Simulation summary

| Crystal | System | Functional | Remark | Initial-state Zn 1s binding energy relative to the average for zinc in the defect-free film [eV] | Initial-state Zn 1s core-level binding energy shift relative to the same atom in the defect-free structure [eV] |
|---|---|---|---|---|---|
| non-crystalline InGaZnO$_{4}$ | Zn atom (bonded to 4 O; 3.11 Å from the defect) at an O vacancy holding one H (charge +1; as H on metal; the missing O was bonded to 1 In, 1 Ga and 2 Zn; nearest metals Zn at 2.1 Å, Ga at 2.1 Å, In at 2.1 Å, Zn at 2.3 Å and Zn at 3.3 Å) | DFT-r2SCAN | not checked against measurements; a learned potential made the glass; without the cell's charged background, about 0.2 eV higher per unit of positive charge; with the core hole its sign may differ | 0.42 | -0.07 |
| amorphous In-Ga-Zn-O (In:Ga:Zn = 3:1:1) | Zn atom (bonded to 4 O and 1 H; to 5 O without the defect; 1.87 Å from the defect) at an O vacancy holding two H (charge 0; as two H on metals; the missing O was bonded to 1 In and 3 Zn; nearest metals Zn at 1.9 Å, Zn at 2.1 Å, In at 2.1 Å, Zn at 2.8 Å and Zn at 3.3 Å) | DFT-r2SCAN | not checked against measurements; a learned potential made the glass; with the core hole its sign may differ | 0.51 | 0.47 |
| amorphous In-Ga-Zn-O (In:Ga:Zn = 2:3:1) | Zn atom (bonded to 4 O; 2.27 Å from the defect) at an O vacancy (charge +2; the missing O was bonded to 1 In, 2 Ga and 1 Zn; nearest metals Ga at 1.9 Å, Ga at 2.2 Å, Zn at 2.3 Å, In at 2.7 Å and Ga at 3.0 Å) | DFT-r2SCAN | not checked against measurements; a learned potential made the glass; without the cell's charged background, about 0.2 eV higher per unit of positive charge; with the core hole its sign may differ | 0.75 | 0.36 |
| amorphous In-Ga-Zn-O (In:Ga:Zn = 1:3:6) | Zn atom (bonded to 4 O; 3.15 Å from the defect) at interstitial H (charge +1; as a hydroxyl; nearest metals Zn at 2.5 Å, Zn at 2.5 Å, Zn at 2.5 Å, In at 2.6 Å and Zn at 3.1 Å) | DFT-r2SCAN | not checked against measurements; a learned potential made the glass; without the cell's charged background, about 0.2 eV higher per unit of positive charge; with the core hole its sign may differ | 0.28 | 0.03 |
| amorphous oxide of In and Zn in the atomic ratio 1:2 | Zn atom (bonded to 4 O; 3.79 Å from the defect) at an O vacancy (charge +2; the missing O was bonded to 4 In; nearest metals In at 2.4 Å, In at 2.4 Å, In at 2.5 Å, In at 2.7 Å and Zn at 3.0 Å) | DFT-r2SCAN | not checked against measurements; a learned potential made the glass; the structure isn't a minimum in HSE06; without the cell's charged background, about 0.2 eV higher per unit of positive charge; with the core hole its sign may differ | 0.22 | 0.03 |
| amorphous oxide of In and Zn in the atomic ratio 1:3 | Zn atom (bonded to 4 O; 2.81 Å from the defect) at interstitial H (charge -1; as a hydroxyl; nearest metals Zn at 2.4 Å, In at 2.5 Å, Zn at 2.6 Å, In at 2.6 Å and Zn at 2.8 Å) | DFT-r2SCAN | not checked against measurements; a learned potential made the glass; metals trap two of the electrons, and in HSE06 such forms are almost never as stable as charge +1; includes a lasting rearrangement of the glass; without the cell's charged background, about 0.2 eV higher per unit of positive charge; with the core hole its sign may differ | -0.31 | -0.38 |
| amorphous In-Ga-Zn oxide (In:Ga:Zn = 1:1:4) | Zn atom (bonded to 4 O; to 5 O without the defect; 2.39 Å from the defect) at an O vacancy (charge +2; the missing O was bonded to 1 Ga and 3 Zn; nearest metals Zn at 2.2 Å, Zn at 2.4 Å, Ga at 2.4 Å, Zn at 2.6 Å and Ga at 3.1 Å) | DFT-r2SCAN | not checked against measurements; a learned potential made the glass; without the cell's charged background, about 0.2 eV higher per unit of positive charge; with the core hole its sign may differ | 0.11 | 0.24 |
| amorphous In-Ga-Zn-O (In:Ga:Zn = 5:1:6) | Zn atom (bonded to 4 O; 2.55 Å from the defect) at interstitial H (charge +1; as a hydroxyl; nearest metals Zn at 2.4 Å, Zn at 2.6 Å, In at 2.7 Å, In at 2.9 Å and Zn at 3.0 Å) | DFT-r2SCAN | not checked against measurements; a learned potential made the glass; without the cell's charged background, about 0.2 eV higher per unit of positive charge; with the core hole its sign may differ | 0.47 | 0.17 |
| amorphous oxide of In and Zn in the atomic ratio 1:1 | Zn atom (bonded to 4 O; 3.87 Å from the defect) at an O vacancy holding one H (charge -1; as H on metal; the missing O was bonded to 4 In; nearest metals In at 1.9 Å, In at 2.1 Å, In at 2.3 Å, In at 2.6 Å and Zn at 3.1 Å) | DFT-r2SCAN | not checked against measurements; a learned potential made the glass; it may ionize in a larger cell; metals trap two of the electrons, and in HSE06 such forms are almost never as stable as charge +1; without the cell's charged background, about 0.2 eV higher per unit of positive charge; with the core hole its sign may differ | -0.21 | -0.07 |
| amorphous In-Ga-Zn-O (In:Ga:Zn = 5:1:3) | Zn atom (bonded to 4 O; 3.87 Å from the defect) at an O vacancy holding two H (charge +2; as one H on metal and a hydroxyl; the missing O was bonded to 2 In and 1 Zn; nearest metals In at 2.0 Å, In at 2.1 Å, Zn at 2.3 Å, In at 3.2 Å and Zn at 3.3 Å) | DFT-r2SCAN | not checked against measurements; a learned potential made the glass; without the cell's charged background, about 0.2 eV higher per unit of positive charge; with the core hole its sign may differ | 0.26 | 0.02 |
| amorphous oxide of In and Zn in the atomic ratio 1:5 | Zn atom (bonded to 4 O; 3.34 Å from the defect) at an O vacancy holding one H (charge +1; as H on metal; the missing O was bonded to 1 In and 3 Zn; nearest metals Zn at 1.9 Å, Zn at 2.0 Å, In at 2.4 Å, Zn at 2.8 Å and Zn at 3.1 Å) | DFT-r2SCAN | not checked against measurements; a learned potential made the glass; without the cell's charged background, about 0.2 eV higher per unit of positive charge; with the core hole its sign may differ | 0.72 | 0.13 |
| amorphous In-Ga-Zn-O (In:Ga:Zn = 1:1:2) | Zn atom (bonded to 4 O; to 5 O without the defect; 3.86 Å from the defect) at an O vacancy holding two H (charge +2; as one H on metal and a hydroxyl; the missing O was bonded to 2 In and 2 Zn; nearest metals In at 2.0 Å, Zn at 2.5 Å, In at 2.8 Å, Zn at 3.1 Å and Zn at 3.5 Å) | DFT-r2SCAN | not checked against measurements; a learned potential made the glass; without the cell's charged background, about 0.2 eV higher per unit of positive charge; with the core hole its sign may differ | 0.23 | 0.24 |
| amorphous oxide of Ga and Zn in the atomic ratio 1:1 | Zn atom (bonded to 4 O; 3.53 Å from the defect) at an O vacancy (charge 0; the missing O was bonded to 2 Ga and 1 Zn; nearest metals Ga at 1.4 Å, Zn at 1.8 Å, Ga at 2.1 Å, Ga at 3.3 Å and Zn at 3.3 Å) | DFT-r2SCAN | not checked against measurements; a learned potential made the glass; with the core hole its sign may differ | -0.16 | 0.03 |
| amorphous In-Ga-Zn-O (In:Ga:Zn = 4:2:3) | Zn atom (bonded to 4 O; 3.49 Å from the defect) at interstitial H (charge +1; as a hydroxyl; nearest metals Ga at 2.4 Å, In at 2.7 Å, Ga at 2.8 Å, In at 2.8 Å and In at 2.8 Å) | DFT-r2SCAN | not checked against measurements; a learned potential made the glass; without the cell's charged background, about 0.2 eV higher per unit of positive charge; with the core hole its sign may differ | -0.25 | 0.12 |
| amorphous In-Ga-Zn oxide (In:Ga:Zn = 2:1:1) | Zn atom (bonded to 4 O; 3.56 Å from the defect) at an O vacancy (charge +2; the missing O was bonded to 2 In and 2 Ga; nearest metals In at 2.2 Å, In at 2.5 Å, Ga at 2.5 Å, Ga at 2.6 Å and In at 3.0 Å) | DFT-r2SCAN | not checked against measurements; a learned potential made the glass; includes a lasting rearrangement of the glass; without the cell's charged background, about 0.2 eV higher per unit of positive charge; with the core hole its sign may differ | -0.18 | 0.06 |
| amorphous In-Ga-Zn-O (In:Ga:Zn = 1:2:1) | Zn atom (bonded to 4 O; 3.77 Å from the defect) at an O vacancy (charge 0; the missing O was bonded to 1 In, 1 Ga and 1 Zn; nearest metals Ga at 1.6 Å, Zn at 1.8 Å, In at 2.0 Å, Zn at 3.4 Å and Ga at 3.5 Å) | DFT-r2SCAN | not checked against measurements; a learned potential made the glass; with the core hole its sign may differ | 0.43 | 0.08 |
| amorphous oxide of Ga and Zn in the atomic ratio 1:2 | Zn atom (bonded to 4 O; to 5 O without the defect; 3.85 Å from the defect) at an O vacancy holding one H (charge +1; as H on metal; the missing O was bonded to 2 Ga and 1 Zn; nearest metals Ga at 1.7 Å, Zn at 2.9 Å, Ga at 3.0 Å, Zn at 3.4 Å and Zn at 3.4 Å) | DFT-r2SCAN | not checked against measurements; a learned potential made the glass; without the cell's charged background, about 0.2 eV higher per unit of positive charge; with the core hole its sign may differ | 0.37 | 0.05 |
| amorphous In-Ga-Zn-O (In:Ga:Zn = 1:3:2) | Zn atom (bonded to 4 O; 3.03 Å from the defect) at interstitial H (charge +1; as a hydroxyl; nearest metals Zn at 2.5 Å, In at 2.7 Å, Zn at 2.8 Å, Ga at 3.0 Å and Zn at 3.0 Å) | DFT-r2SCAN | not checked against measurements; a learned potential made the glass; without the cell's charged background, about 0.2 eV higher per unit of positive charge; with the core hole its sign may differ | -0.55 | 0.14 |